{"compound": "β-Ga₂O₃", "system": "Fe_Ga–Be_Ga complex, charge -1, spin 5/2, on the Ga site with 4 O at a mean 1.84 Å and the Ga site with 6 O at a mean 2.00 Å, about C1 symmetry, nucleus: Fe with 6 O at 1.91 to 2.26 Å, part of the defect and with the most spin", "method": "DD-PBE0 on HSE06 geometries", "remark": "transition-metal guests' couplings missed their lab check; the orbital term is left out, and may be large", "A_iso(⁵⁷Fe) [MHz]": -20.8, "axial component T of the ⁵⁷Fe hyperfine tensor (A∥ = a_iso + 2T) [MHz]": 0.11}
{"compound": "diamond (C)", "system": "Fe_C defect, charge -1, spin 1/2, about C3v symmetry, nucleus: Fe with 4 C at 1.75 Å, part of the defect and with the most spin", "method": "DD-PBE0 on HSE06 geometries", "remark": "transition-metal guests' couplings missed their lab check; the orbital term is left out, and may be large", "A_iso(⁵⁷Fe) [MHz]": 0.04, "axial component T of the ⁵⁷Fe hyperfine tensor (A∥ = a_iso + 2T) [MHz]": 21.7}
{"compound": "wurtzite GaN", "space_group": "P63mc", "system": "Fe on Ga's site next to Li on Ga's site, charge -2, spin 5/2, about Cs symmetry, nucleus: Fe with 4 N at 1.88 to 2.02 Å, part of the defect and with the most spin", "method": "DD-PBE0 on HSE06 geometries", "remark": "transition-metal guests' couplings missed their lab check; the orbital term is left out, and may be large", "A_iso(⁵⁷Fe) [MHz]": -13.2, "axial component T of the ⁵⁷Fe hyperfine tensor (A∥ = a_iso + 2T) [MHz]": -0.21}
{"compound": "3C-SiC", "space_group": "F-43m", "system": "Fe on Si's site, 3C polytype, charge -1, spin 5/2, about Td symmetry, nucleus: Fe with 4 C at 2.00 to 2.01 Å, part of the defect and with the most spin", "method": "r²SCAN on HSE06 geometries", "remark": "transition-metal guests' couplings missed their lab check; the orbital term is left out, and may be large", "A_iso(⁵⁷Fe) [MHz]": -6.09, "axial component T of the ⁵⁷Fe hyperfine tensor (A∥ = a_iso + 2T) [MHz]": 0.00}
{"compound": "HfZrO4", "space_group": "Pc", "system": "Fe on Hf's site, polar orthorhombic phase, Hf and Zr in alternate (001) planes, charge +1, spin 5/2, about C1 symmetry, nucleus: Fe with 6 O at 1.86 to 2.16 Å, part of the defect and with the most spin", "method": "PBEsol on HSE06 geometries", "remark": "transition-metal guests' couplings missed their lab check; a lower, rearranged state exists; not a gapped ground state in this method; the orbital term is left out, and may be large", "A_iso(⁵⁷Fe) [MHz]": -10.4, "axial component T of the ⁵⁷Fe hyperfine tensor (A∥ = a_iso + 2T) [MHz]": 2.93}